NH$_2$/NH-terminated amorphous Si$_3$N$_4$ after structural rearrangement, one impact of a neutral 5 eV Cl atom, normal incidence, impact line 1.12 Å from a N atom 4.2 Å below the top and 0.41 Å from a Si atom 5.2 Å below the top, slab at 0 K, at peak force on the projectile
functional: RPBE on r2SCAN geometries
remark: not checked against measurements; one trajectory, not a mean; a learned potential made the glass
potential energy change ΔE$_{pot}$ from the resting slab and far-off projectile: 3.00 eV

H-terminated Si(100)-(2×1) (one H per dimer atom), one impact of a neutral 15 eV Ar atom, normal incidence aimed 1.92 Å from one Si and 0.14 Å from another, these lying 1.2 Å and 2.5 Å below the top respectively, slab at 0 K, at F$_{max}$ on the projectile
functional: RPBE on r2SCAN geometries
remark: not checked against measurements; one trajectory, not a mean
potential energy change ΔE$_{pot}$ from the resting slab and far-off projectile: 9.65 eV